At the PBEsol level, zinc-blende gallium arsenide (space group F-43m) (+3% biaxial strain in the (001) plane) shows a mass density of 5.133 g/cm^3, an average nearest-neighbor distance ⟨d_NN⟩ of 2.479 Å, a shortest As–neighbor distance in the first coordination shell of 2.479 Å, a distance from arsenic to the furthest atom in its first coordination sphere of 2.479 Å and a strain component in the direction normal to (001) of -2.738 %. Experimentally, unstrained GaAs (F-43m) has a density of 5.32 g/cm³ (semi-insulating).

According to HSE06@PBE, ordered In0.5Al0.5N (space group P3m1) (-1% uniaxial strain along [0001]) has a computed smallest valence-to-conduction band gap at the same k-point of 2.136 eV. Measurements on In0.5Al0.5N (alloy, wurtzite, P63mc) find an optical gap of 2.56 eV (film, sputtered on sapphire, degenerate n-type 10^20-10^21 cm-3, Burstein-Moss shifted).

According to LDA, Se4SnTi (space group P3m1) (+2% biaxial strain in the (0001) plane, other dimensions held) has an energy difference ΔE with respect to the unstrained lattice of 7.522 meV per atom and a ⟨σ_∥⟩ (tension positive) of 2.590 GPa.

At the MACE-MPA-0 (machine-learned potential) level, ordered Hg0.25Zn0.75S (space group P3m1) (+1% biaxial strain in the (10-10) plane) shows an atomic volume of 22.0 Å3/atom.